Calculated properties

Within PET-OMat-S (machine-learned potential), rhombohedral BiCsSe2 (space group R-3m, no. 166) (constrained to the SmCsSe2 lattice) is found to have a bulk modulus of 33 GPa. Within DFT (PBEsol), orthorhombic CoFe2Ge8Ni (space group Immm, no. 71) (ε_biax = -0.8% in the (010) plane) is found to have a longest distance from Ni to its first shell of neighbours of 2.314 Å and a strain normal to the (010) plane of 0.193 %. Within TPSS, cubic PTi (space group Fm-3m, no. 225) is found to have a volume of 15.4 Å³/atom. Within r2SCAN meta-GGA, tetragonal Au2GaInTe4 (space group I-42m, no. 121) is found to have a formation energy of -0.28 eV/atom. Within r2SCAN meta-GGA, tetragonal ClCs2N3 (space group P4/mbm, no. 127) is found to have a mean electron effective mass of 0.74 m_e. Within DFT (PBEsol), tetragonal Ge2Pb3Sn (space group I-4m2, no. 119) (remark: doubtful: two programs disagree under PBEsol) is found to have a Poisson's ratio (Hill average) of 0.360, a transverse speed of sound in a polycrystal of 1.295 km/s and an elastic Debye temperature of 134.6 K. hexagonal RuY (space group P63/mmc, no. 194) was studied in r2SCAN meta-GGA, where its density equals 6.862 g/cm³, its mean distance to the nearest neighbour equals 2.681 Å, its lattice constant a equals 4.711 Å, its lattice constant c equals 4.783 Å and its shortest distance from Ru to another atom equals 2.391 Å. rhombohedral ordered CdS0.5Te0.5 (space group R3m, no. 160) was studied in r2SCAN meta-GGA, where its volume equals 30.2 Å³/atom.